Calculated properties

Task: estimate the r2SCAN meta-GGA result for the point defect Va_Br× in Cs4H3Br (space group Pmmm) (32-atom cell).
Answer: theoretical widest gap in the density of states around E_F 1.927 eV and theoretical E_LUMO − E_HOMO 0.714 eV

Q: What does GGA-PBEsol give for the point defect Ge_As in Zn2Si2P3As (space group C2) (1 in 4) (remark: doubtful)?
A: The net spin magnetization integrated over the cell is 0.222 μ_B and the maximum site-projected spin moment is 0.028 μ_B.

Q: What does PET-OMat-S (machine-learned potential) give for the (0 0 1) surface plane of tantalum diarsenide (space group I4/mmm) (8.5 Å film)?
A: The surface energy is 0.32 J/m2.

Task: estimate the HSE06 hybrid DFT result for the (1 1 0) surface plane of MgZrPdCu (space group F-43m) (13.6 Å film) (remark: doubtful: it includes the strain energy of another functional's geometry).
Answer: surface energy 1.43 J/m2

Q: What does r²SCAN+SOC give for the (100) surface of Y5InTe4 (space group I4/m) (9.6 Å film) (remark: doubtful: it includes the strain energy of another functional's geometry)?
A: The surface energy is 0.80 J/m2.

Task: estimate the r2SCAN meta-GGA result for the (1 0 0) surface plane of ordered PbS0.5Se0.5 (space group Pmn2_1) (4.3 Å film).
Answer: surface energy 0.21 J/m2

Task: estimate the SevenNet-l3i5 (machine-learned potential) result for HfTi4C2N3 (space group I4mm).
Answer: G_Hill 159.0 GPa, polycrystalline Young's modulus (Hill) 398.6 GPa, C11 489.2 GPa, C12 206.7 GPa, C13 140.6 GPa and C33 479.7 GPa

Q: What does rev-vdW-DF2 give for the point defect Na_Sr in Sr2N2I (space group P-1) (1 in 12)?
A: The DOS within ~0.4 eV of E_F is 0.420 states/eV per atom.

Task: estimate the HSE06 hybrid DFT result for half-Heusler ZrRhSb.
Answer: theoretical widest gap in the density of states around E_F 1.589 eV and theoretical E_LUMO − E_HOMO 1.589 eV

Q: What does r²SCAN+D3(BJ) give for Sc2Sb2Se3Te3 (space group Cm)?
A: The average volume per atom is 28.2 Å³/atom.

Q: What does r2SCAN meta-GGA give for ZrRuIn (space group Cmcm)?
A: The unit-cell edge length a is 4.360 Å, the unit cell dimension b is 11.86 Å, the cell parameter along the c axis is 4.429 Å, the ρ is 8.905 g cm⁻³, the avg. NN distance r_NN is 2.753 Å and the minimum distance between any two atoms is 2.733 Å.

Task: estimate the WC result for NiAsO4 (space group I4_1md).
Answer: net magnetic moment μ 0.17 μB/atom

Q: What does PET-MAD-S 1.6 (machine-learned potential) give for CaMgAu2 (space group R-3m)?
A: The average volume per atom is 22.0 Å³/atom.

Task: estimate the HSE06 hybrid DFT result for the (0 0 1) surface plane of YIr4Ga6 (space group I-42m) (4.6 Å film) (remark: doubtful: it includes the strain energy of another functional's geometry).
Answer: surface energy 1.75 J/m2

Q: What does PBEsol+D3 give for the (0 1 0) surface plane of Mg2HgS3 (space group Fdd2) (18.2 Å film)?
A: The ionization potential is 6.24 eV.

Task: estimate the r²SCAN-L result for Ba2Sr2RhAu (space group P-4m2) (remark: doubtful: it includes the strain energy of another functional's geometry).
Answer: enthalpy of formation -0.37 eV/atom

Task: estimate the HISS+SOC result for the (1 0 0) surface plane of MgIrZn2 (space group I4/mmm) (5.7 Å film).
Answer: theoretical VBM–CBM gap 0.00 eV

Q: What does WC give for Co2Ni3Al5 (space group C2/m)?
A: The DOS within ~0.4 eV of E_F is 0.586 states/eV per atom.

Q: What does GGA-PBEsol give for the (0 1 0) surface plane of Na2PtS2 (space group Immm) (6.6 Å film)?
A: The ionization potential is 4.56 eV.

Q: What does HSE06 hybrid DFT give for the (1 0 0) surface plane of SrY4Se5 (space group C2/m) (11.8 Å film) (remark: doubtful: it includes the strain energy of another functional's geometry)?
A: The surface energy is 0.87 J/m2.

Task: estimate the r2SCAN meta-GGA result for the (10-10) surface plane of Zr6PdSe2 (space group P-62m) (19.3 Å film).
Answer: surface energy 1.27 J/m2

Task: estimate the mBEEF result for the point defect Se_S (4-fold site) in LaScNiS3 (space group P2_1/m) (1 in 12) (remark: doubtful: it includes the strain energy of another functional's geometry).
Answer: substitution energy 0.44 eV

Task: estimate the optB86b-vdW result for the (001) surface of ZnTiO3 (space group P-1) (10.0 Å film).
Answer: electron affinity (EA) 4.44 eV

Q: What does HSE06 hybrid DFT give for Fe8Si (space group I4/mmm) (remark: doubtful: it includes the strain energy of another functional's geometry)?
A: The enthalpy of formation is 0.36 eV/atom.